Simulation summary

When an oxygen monovacancy (V_O) in triclinic K₃Ge(OH)S₃·H₂O (space group P1̄, triclinic) (2i site at (0.46, 0.51, 0.21)) is calculated with DD-RSH-CAM (remark: further charges may be stable), the E(2+/0) - E_VBM is 2.23 eV and the E_CBM - E(2+/0) is 3.63 eV.
When barium incorporated on the rubidium sublattice (Ba_Rb) in orthorhombic rubidium cadmium chloride (space group Pnma, orthorhombic) (growth conditions giving the lowest defect formation energy) is calculated with r²SCAN+rVV10 with HSE06 band edges (remark: further charges may be stable), the formation energy in the +1 charge state with the Fermi level at the valence band maximum is -3.13 eV, the formation energy in the 0 charge state with the Fermi level at the valence band maximum is 1.00 eV and the formation energy in the -1 charge state with the Fermi level at the valence band maximum is 6.36 eV.